DFT results

LaPt2SnP (Cmme), C substituting for P, 1 in 6 / r2SCAN / lattice constant a: 6.310 Å / lattice constant b: 6.323 Å / lattice constant c: 10.08 Å / mean distance from the doped site to its 4 nearest neighbours: 2.279 Å / change in volume per atom: -1.777 %
YPt2In, (010)-oriented film, approximately 9 Å thick, indexed in the unit cell of the ordered structure / PBEsol / lattice constant a: 5.615 Å / lattice constant b: 6.838 Å / mean distance to the nearest neighbour: 2.768 Å / height between the outermost atoms: 6.824 Å
hexagonal ZrNi3Ge2 (P63/mmc, no. 194) / r2SCAN / lattice constant a: 3.958 Å / lattice constant c: 12.17 Å / density: 8.296 g/cm³ / mean distance to the nearest neighbour: 2.431 Å / shortest distance between two atoms: 2.292 Å
tetragonal Au12Ag3Cu (P4/mmm, no. 123) / r2SCAN / lattice constant a: 4.117 Å / lattice constant c: 16.15 Å
tetragonal ZnGa3Al12 (P4/mmm, no. 123), cadmium substitutional on aluminum (site 3 of 5), substitution level 1/24 / r2SCAN / lattice constant a: 3.965 Å / lattice constant c: 16.57 Å / mean distance from the doped site to its 12 nearest neighbours: 2.890 Å / change in volume per atom: 1.421 %
rhombohedral MgPt2Zn2Ga2 (R-3m, no. 166) / r2SCAN / lattice constant a: 4.330 Å / lattice constant c: 20.54 Å
Mg2Y (I41/amd), Lu substituting for Y, 1 in 8 / r2SCAN / lattice constant a: 4.773 Å / lattice constant c: 27.47 Å / mean distance from the doped site to its 12 nearest neighbours: 3.323 Å / change in volume per atom: -0.680 %
Rb2MnHgCl6 (R-3) / HSE06 (remark: not the ground state) / lattice constant a: 7.358 Å / lattice constant c: 17.75 Å / density: 3.825 g/cm³ / mean distance to the nearest neighbour: 2.718 Å / shortest distance between two atoms: 2.541 Å
tetragonal Co2HfSi2 (I4/mmm, no. 139), gallium substitutional on cobalt, substitution level 1/10 / r2SCAN / lattice constant a: 3.707 Å / lattice constant c: 9.672 Å / mean distance from the doped site to its 4 nearest neighbours: 2.368 Å / change in volume per atom: 1.718 %
triclinic Hg7Se2Te5 (P1, no. 1) / r2SCAN / lattice constant a: 4.573 Å / lattice constant b: 7.921 Å / lattice constant c: 13.68 Å
orthorhombic Y3SbO7 (Cmcm, no. 63), hafnium substitutional on yttrium (8-fold site), substitution level 1/12 / HSE06 / lattice constant a: 7.486 Å / lattice constant b: 10.49 Å / lattice constant c: 7.396 Å / mean distance from the doped site to its 8 nearest neighbours: 2.420 Å / change in volume per atom: 0.536 %
alpha-YC2, tungsten substitutional on yttrium, substitution level 1/16 / r2SCAN / lattice constant a: 3.642 Å / lattice constant c: 6.161 Å / mean distance from the doped site to its 10 nearest neighbours: 2.454 Å / change in volume per atom: -2.244 %
TaTi4C5 (I4/m) / r2SCAN / lattice constant a: 6.889 Å / lattice constant c: 4.360 Å / density: 6.942 g/cm³ / mean distance to the nearest neighbour: 2.164 Å / shortest distance between two atoms: 2.160 Å
orthorhombic Sr2Pd4GeAs3 (C222, no. 21), sodium substitutional on strontium, substitution level 1/6 / r2SCAN / lattice constant a: 6.216 Å / lattice constant b: 6.213 Å / lattice constant c: 10.21 Å / mean distance from the doped site to its 16 nearest neighbours: 3.345 Å / change in volume per atom: -0.782 %
MgGeP2 (I-42d), Cl substituting for P, 1 in 16 / HSE06 / lattice constant a: 5.745 Å / lattice constant c: 10.84 Å / mean distance from the doped site to its 4 nearest neighbours: 2.666 Å / change in volume per atom: 1.489 %
NiTa2O6 (P42/mnm), Al substituting for Ni, 1 in 4 / r2SCAN / lattice constant a: 4.703 Å / lattice constant c: 9.070 Å / mean distance from the doped site to its 6 nearest neighbours: 1.957 Å / change in volume per atom: -1.217 %